Crystal	Space group	Functional	V/N [Å^3/atom]
HfLuSbO$_{6}$	P312	HSE06	13
AgLiF$_{4}$	Pmna	r2SCAN	12